| formula | symmetry | case | method | remark | substitution energy [eV] |
|---|---|---|---|---|---|
| rutile RuO₂ | - | Na at the Ru position, 1 of 8 replaced | HSE06 | - | 1.52 |
| LiCuAl2Se4 | I-4 | Zn substituting for Li, 1 in 8 | r²SCAN | doubtful | 3.09 |
| BaNiGa₂ | No. 63 | Ag at the Ni position, 1 of 8 replaced | r2SCAN+rVV10 | doubtful: it includes the strain energy of another functional's geometry | 0.53 |
| RhPt₃ | No. 123 | Pd at the Pt position (site 1 of 2), +2.4% (001) epitaxial strain, dopant fraction 1/24 | GGA-PBEsol | - | 0.04 |
| Fr₂VBr₆ | No. 225 | Fe at the vanadium position, 1 of 4 replaced | GGA-PBEsol | doubtful | 2.43 |
| SrRuRhP₂ | No. 119 | Zr at the Sr position, 1 of 5 replaced | r²SCAN | - | 2.45 |
| Al₆C₃N₂ | No. 166 | Pt at the Al position (next to 1 C and 3 N), 1 of 24 replaced | SCAN+rVV10 | doubtful: it includes the strain energy of another functional's geometry | 5.88 |
| Sc₄Cu₂GaAl | No. 166 | Si at the Al position, 1 of 4 replaced | PET-OMat-S (machine-learned potential) | - | -0.68 |
| MgYAu4Zn2 | R-3m | Sc substituting for Y, 1 in 4 | GGA-PBEsol | - | 0.28 |
| β1-Cu3Al | Fm-3m | Fe substituting for Al, 1 in 8 | GGA-PBEsol | doubtful | 1.67 |
| delafossite PtCoO₂ | - | Ag at the Pt position, 1 of 7 replaced | r2SCAN+rVV10 | - | 0.82 |
| CaZn2GaSi | I-4m2 | Au substituting for Ga, 1 in 5 | GGA-PBEsol | - | -0.30 |